DFT results

Calculations on CaIn<sub>2</sub>Se<sub>4</sub> (Cccm, no. 66) with r²SCAN+rVV10 yield an elastic constant C<sub>11</sub> of 109 GPa, an elastic constant C<sub>12</sub> of 19.4 GPa, an elastic constant C<sub>13</sub> of 20.1 GPa, an elastic constant C<sub>22</sub> of 55.8 GPa, an elastic constant C<sub>23</sub> of 19.3 GPa and an elastic constant C<sub>33</sub> of 65.8 GPa.

With DFT (r2SCAN), we obtain for AuNi<sub>2</sub>Zn<sub>3</sub>Zr<sub>3</sub> (P-62m, no. 189) a per-atom electron population of the occupied Zn(3d) states of 9.9 and a band center ε_3d − E<sub>F</sub> of occupied Zn states of -7.36 eV.